Computed values

formula	functional	remark	result
tetragonal Ga2AsP(100) [zincblende (110)] on cubic ZnSe(110)	r2SCAN+rVV10	not checked against measurements	ΔE_v (film relative to the substrate) 0.65 eV; ΔE_c (film relative to the substrate) 0.26 eV
film of largely disordered RuZr on a-HfO2	r2SCAN with HSE06 band edges	a learned potential made the glass; doubtful	Schottky barrier to the valence band 4.268 eV
single-layer MoSSe (S side down)/Ta2Se interface	r2SCAN+rVV10 with HSE06 band edges	this method failed a lab check: a barrier's change between two contacts, against spectra	Schottky barrier to the conduction band 0.145 eV; Schottky barrier to the valence band 1.802 eV
Pd(001) in contact with LaScO3(001)	r2SCAN+rVV10 with HSE06 band edges	-	Schottky barrier to the conduction band 3.05 eV